Calculated properties

(100)-oriented NiO with a clean surface, reaction Ni* + 2 CH3OH(g) → Ni vacancy holding 2 H + Ni(OCH3)2(g) at a top Ni atom (originally bonded to 5 O), cell area 1.38 nm² by rev-vdW-DF2//r²SCAN+rVV10 (remark: r2SCAN+rVV10 missed its lab check on which materials etch) → overall reaction energy, normalized per atom removed 1.27 eV
Mo(C6H6)(CO)3 adsorbed on Mo(110) precovered with 11.4 O per nm², 1.75 nm² cell by r²SCAN+rVV10//rev-vdW-DF2 (remark: the same calculation in rev-vdW-DF2 missed its lab check on clean surfaces; the layer rearranges into a higher form than its reference, and a lower one may exist; it may split as it lands; the layer has a lower arrangement that the search missed) → adsorption energy difference from the bare surface (positive if weaker) 3.39 eV
rock-salt MgO with 4 Ba for Mg in 16 formula units, one quasi-random cell, stress-free, space group P1, pseudocubic axes a ≤ b ≤ c by PBEsol on r²SCAN+rVV10 geometries (remark: not checked against measurements; the rock-salt cell is probably only metastable; the rock-salt cell is partly reconstructed) → site-averaged aa component of the O Born effective charge tensor -2.15 e, mean O BEC along b -2.18 e, site-averaged BEC of O along c -2.11 e
gaseous TaCl4(OiPr)⁺, doublet, cation of: tetrachloro(isopropoxo)tantalum by ωB97X-D3(BJ) → E_ZPE 2.836 eV
α-cristobalite SiO2(101) with 4.9 single silanols per nm², surface O atom (bonded to Si, and to Hf of the adsorbate; 0.3 Å below the adsorbate-free surface's top heavy atom) beside reacted Hf(OEt)4 (turned into C8H21HfO4 (with H from the slab, on O)), coverage 0.61 per nm² by r²SCAN+rVV10 (remark: other products may be lower) → d_O-Si 1.58 angstrom, O(surface)-Hf(adsorbate) bond distance 2.06 angstrom
bare W(110) surface, reaction Mo(cht)(CO)3 → C10H7MoO3* + H* (by C-H scission; Mo(cht)(CO)3 = tricarbonyl(cycloheptatriene)molybdenum) at a full inhibitor layer of trimethoxy(propyl)silane (bound by Si(nPr)(OMe)3 → SiC5H13O2* + CH2O* + ½ H2; 2.0 per nm²), less one molecule per cell,, 1.48 nm² surface unit cell, gas-phase pressure of 10 Pa by transition-state theory on optB88-vdW//r²SCAN+rVV10 (remark: not checked against measurements; the reference layer relaxed to a lower form; with estimated vibrations) → Ea(from adsorbed state, 250 °C) in the Arrhenius rate law 1.40 eV, log10[k(250 °C)/s⁻¹] for the adsorbed precursor state reacting -0.4, common logarithm of the rate coefficient for the reverse process (per second) at 250 °C 5.4, log10 of the fraction of impinging molecules that react at 250 °C 0.0
amorphous HfO2 with 6.7 OH per nm², reaction HfCl4 → HfCl3* + Cl* at a full inhibitor layer of ethanethiol (bound by EtSH + OH* → C2H5S* + H2O; 3.3 per nm²), 1.19 nm² cell, gas at 10 Pa by transition-state theory on ωB97M-V//r²SCAN+rVV10 (remark: not checked against measurements; from a constrained structure, not a true saddle; one patch of a glass that a learned potential made; the product can fall back, so it assumes a further step that takes 1 s; the top may be a constrained point on the way into the layer; with estimated vibrations) → log10(r_net / s⁻¹) per site at 150 °C, competing reactions neglected -3.1, log10(r_net / s⁻¹) per site at 250 °C, competing reactions neglected -2.3, log10(r_net / s⁻¹) per site at 350 °C, competing reactions neglected -2.9
InGaZnO4 quenched into the amorphous state at 3 K ps⁻¹, Zn atom (bonded to 4 O; 2.42 Å from the defect) (the higher in coupling of 2 such) at interstitial H (charge +1; as a hydroxyl; nearest metals In at 2.3 Å, Zn at 2.4 Å, Zn at 2.4 Å, Ga at 2.7 Å and In at 2.8 Å) by HSE06 on r²SCAN geometries (remark: such values missed their lab check; a learned potential made the glass; includes a lasting rearrangement of the glass) → electric quadrupole interaction constant C_Q(⁶⁷Zn) 20.4 MHz